{"formula": "Rb4NaVWO4F8", "sg": "Pmm2", "xc": "r²SCAN+rVV10", "bulk modulus [GPa]": 35}
{"formula": "monoclinic TiTa₅Re₁₀N₂₄", "sg": "C2/m", "xc": "DFT-PBEsol", "density [g/cm³]": 12.06, "energy above competing phases [meV/atom]": -12, "states at Fermi level [per eV per atom]": 0.30}
{"formula": "trigonal Nb(SeO₃)F₃", "sg": "P3", "case": "(0001) face", "xc": "r²SCAN+rVV10", "remark": "may be polar", "surface energy [J/m2]": 0.65}
{"formula": "cubic YV₃₁C₃₂", "sg": "Pm3̄m", "xc": "DFT (r2SCAN)", "shear modulus [GPa]": 215, "Young's modulus [GPa]": 520}
{"formula": "orthorhombic ZnAl₂As₂Te", "sg": "Cmc2₁", "xc": "a search for surface states (r²SCAN)", "calculated part of the gap that surface states fill [eV]": 0.11, "calculated reach of filled surface states into the gap [eV]": 0.00, "calculated reach of empty surface states into the gap [eV]": 0.11}
{"formula": "cubic FeBe₂", "sg": "Fd3̄m", "xc": "DFT (r2SCAN)", "density [g/cm³]": 4.72, "energy above competing phases [meV/atom]": 6, "cohesive energy [eV/atom]": 4.32, "states at Fermi level [per eV per atom]": 0.32, "measured": "FeBe2 (P63/mmc): density = 4.632 g/cm³ (X-ray density)"}
{"formula": "triclinic Na₄Li₃Ag₂Mg₃Te₈", "sg": "P1", "case": "(010) face", "xc": "DFT (r2SCAN)", "surface energy [J/m2]": 0.33}
{"formula": "tetragonal CaNdTl₂", "sg": "P4/mmm", "case": "(100) face", "xc": "RPBE", "adsorption energy of N by RPBE [eV]": -0.79}
{"formula": "tetragonal TiFe₂Ni₈Ga₄Ge", "sg": "P4/mmm", "case": "(101) face", "xc": "DFT (r2SCAN)", "surface energy [J/m2]": 1.59}
{"formula": "rhombohedral Y₃Ge₂", "sg": "R3̄", "case": "(0001) face", "xc": "DFT-PBEsol", "work function [eV]": 3.11}
{"formula": "tetragonal CdZnMn₂Te₄", "sg": "I4̄2m", "xc": "r²SCAN+rVV10", "density [g/cm³]": 5.35, "energy above competing phases [meV/atom]": 17, "cohesive energy [eV/atom]": 3.02}
{"formula": "triclinic Zr₁₆AsO₃₁", "sg": "P1", "xc": "DFT (r2SCAN)", "formation energy [eV/atom]": -3.54}
{"formula": "Yb2ScTaO6", "sg": "R3", "xc": "DD-RSH-CAM with spin-orbit coupling", "calculated band gap [eV]": 2.81}
{"formula": "Y3Bi5O8I8", "sg": "Cmm2", "xc": "r²SCAN+rVV10", "formation energy [eV/atom]": -1.82}
{"formula": "tetragonal silicon ditelluride", "sg": "I4̄2d", "case": "(100) face", "xc": "r²SCAN+rVV10", "surface energy [J/m2]": 0.57}
{"formula": "LuCoSi", "sg": "Pnma", "xc": "DFT (r2SCAN)", "net magnetic moment [μB/atom]": 0.00}
{"formula": "monoclinic Hf₂ZrO₆", "sg": "P2₁/c", "xc": "hybrid DFT (HSE06)", "net magnetic moment [μB/atom]": 0.00}
{"formula": "monoclinic Ag₂MgSn₃Se₄S₄", "sg": "C2/m", "case": "(100) face", "xc": "DFT (r2SCAN)", "remark": "may be polar", "surface energy [J/m2]": 0.44}
{"formula": "orthorhombic FeRuGa₆", "sg": "Cmmm", "xc": "DFT (r2SCAN)", "density [g/cm³]": 7.22, "energy above competing phases [meV/atom]": 7, "cohesive energy [eV/atom]": 3.74}
{"formula": "orthorhombic calcium metagermanate perovskite", "xc": "hybrid DFT (HSE06)", "calculated band gap [eV]": 3.91}
{"formula": "Ir3PdSi2", "sg": "P-4m2", "case": "(112) surface", "xc": "DFT (r2SCAN)", "surface energy [J/m2]": 2.12}
{"formula": "cubic Mg₃ZnTe₄", "sg": "P4̄3m", "xc": "r²SCAN+rVV10", "net magnetic moment [μB/atom]": 0.00}
{"formula": "orthorhombic Pd₂PtB", "sg": "Pnma", "xc": "DFT (r2SCAN)", "net magnetic moment [μB/atom]": 0.00}
{"formula": "trigonal Tl₃Ba₇F₂₃", "sg": "P3̄", "xc": "DFT (r2SCAN)", "formation energy [eV/atom]": -3.41}